First-principles data

According to LC-ωPBE-D3(BJ)/SMD//B3LYP-D4, the aqueous oxidation of the Si-Si bond of Si(OH)-Si under the dimer of a nine-atom cage cut from Si(100) and capped with H (a cluster model of silicon) by H2O2 (explicit solvation by 3 extra waters, 1 molar etchant, oxidation in more than one elementary step) (remark: this method missed its lab check) has a ΔG_RC relative to isolated reactants (T = 25 °C) of 19.7 kJ/mol, a free energy of TS1 (Si–O formation with H transfer) relative to the isolated reactants at 25 °C of 81.1 kJ/mol, a ΔG(separated reactants → intermediate adduct) at 25 °C of 80.8 kJ/mol, a Gibbs free energy change from the free reactants to the second transition state (Si–O bond forms as the Si–Si and O–O bonds break, with 3 hydrogen transfers) at 25 °C of 104.6 kJ/mol and a relative free energy of the product complex (PC) at 25 °C, with the sum of the isolated reactants set to zero of -480.8 kJ/mol.
According to r²SCAN+rVV10, the reaction N-H* + HfI4 → N-HfI3* + HI on β-Si3N4(0001) with surface group densities of 6.0 nm⁻² (OH) and 6.0 nm⁻² (NH) (1.50 nm² surface unit cell) (remark: this method missed its lab check on barriers; other bonds change too; the saddle may be that of another motion; the slab has a lower form) has an apparent barrier (transition state vs. separated reactants) of 0.92 eV.
At the r²SCAN+rVV10//rev-vdW-DF2 level, the reaction Co(CH2CCH2)(CO)3* → Co(CH2CCH2)(CO)2* + CO* on Co(0001) (remark: the same calculation in rev-vdW-DF2 missed its lab check; its magnetic state may differ from rev-vdW-DF2's) shows an activation energy from the adsorbed reactant of 0.27 eV.
According to ωB97M-V//ωB97X-D3(BJ), loss of NiPr2 from gas-phase AlCl2(NiPr2)⁺ to form AlCl2⁺ (remark: not checked against measurements) has a 0 K dissociation energy of 3.92 eV.
According to DFT (r2SCAN), Mn at the fcc Ir Σ7 (321)[-111] symmetric tilt GB (solute on the Ir site 3.5 Å away from the interface plane, boundary area of 0.83 nm² per solute atom) (remark: this method missed its lab check) has a solute segregation energy, referenced to a substitutional site in bulk Ir (negative values favour segregation) of -0.06 eV.
According to r²SCAN with HSE06 band edges, Al_{Ti} in rhombohedral barium titanium oxide (chemical potentials referenced to the elemental phases) (remark: not checked against measurements) has a formation energy (E_F = E_g/2) of 2.44 eV and a thermodynamically stable charge state at E_F = E_VBM + E_g/2 of -1 e.
According to harmonic transition-state theory on RPBE//rev-vdW-DF2, decomposition of adsorbed COOH to adsorbed CO and adsorbed OH on Al-terminated θ-CuAl2(001) has a log10 k_fwd (s⁻¹) at 200 °C of 6.0, a log10 k_fwd (s⁻¹) at 300 °C of 7.2, a log10 k_fwd (s⁻¹) at 400 °C of 8.0 and a log10 of the reverse reaction rate per site in s⁻¹ at unit coverages and 300 °C of 3.6.
According to DFT (r2SCAN), V_{Si} in zinc-blende SiGe (alloy with ordered site occupancies, energetically preferred defect structure taken separately for each charge) (remark: not checked against measurements) has a relaxation volume in charge state +1 with the Fermi level at the valence band maximum of -7.9 Å³, a charge-state +1 relaxation volume, Fermi level pinned to the conduction band edge of -10.7 Å³, a lower bound over defect orientations of the formation energy change per unit tensile biaxial strain in the (001) plane, charge +1, Fermi level at VBM of 23 meV/%, a largest (most positive) strain derivative of the formation energy among defect orientations, (001) biaxial tension, charge state +1, Fermi level at the valence band maximum of 69 meV/%, a rate of change of the formation energy with uniaxial-stress tensile strain along [110], q = +1, Fermi energy at the valence band edge, lowest value over orientations of -24 meV/% and a maximum strain derivative of the defect formation energy over orientations, uniaxial tension along [110], charge state +1, Fermi level at the VBM of 46 meV/%.
At the DD-PBE0 on HSE06 geometries level, H_{i}–C_{O} in hafnium zirconate (#7) (polar orthorhombic phase, Hf and Zr in alternate (001) planes, charge 0, spin 1/2, on the O site with 2 Hf and 1 Zr at a mean 2.11 Å, about C1 symmetry, nucleus: Zr with 6 O at 2.05 to 2.29 Å and 1 C at 2.30 Å, 2.3 Å from the atom with the most spin) (remark: this charge is never the stable one; the isotropic part is numerically unsure by about 3 MHz; the isotropic part lacks core polarization) shows an isotropic ⁹¹Zr HFCC of -60.1 MHz.
At the DFT (r2SCAN) level, an O vacancy in a stack of amorphous HfO2 between TiN(001) electrodes (7.2 Å from the electrode's outer plane at interface 2, in the amorphous HfO2, at a site bonded to 3 Hf, 8.6×10¹³ per cm²) (remark: one site in one model; only metastable here; another charge is nearly as low) shows a defect charge state q at the Fermi level of the electrode of 1 e, a defect-to-electrode electron transfer (Bader charge analysis) of 0.46 and a minimum Hf–Hf separation across the vacancy of 3.24 Å.
According to HSE06 on r²SCAN geometries, an O atom (bonded to 1 Ga and 3 Zn; 2.92 Å from the defect) at an O vacancy (charge 0; the missing O was bonded to 2 Ga and 1 Zn; nearest metals Ga at 1.6 Å, Ga at 1.6 Å, Zn at 2.9 Å, Zn at 3.4 Å and Zn at 3.4 Å) in amorphous Ga-Zn oxide (Ga:Zn = 1:2) (remark: such values missed their lab check; a learned potential made the glass; includes a lasting rearrangement of the glass) has a ¹⁷O NMR quadrupolar coupling parameter C_Q of 2.55 MHz.
At the DFT (r2SCAN) level, P_{Si}–F_{O} in low quartz (silicon(IV) oxide) (charge 0, C1 symmetry, local vibrational mode: the highest of 3, mostly of atoms other than the defect's P and F, in a phonon gap) (remark: its lab check passed, but had no case like this) shows an ω_harm of 960 1/cm.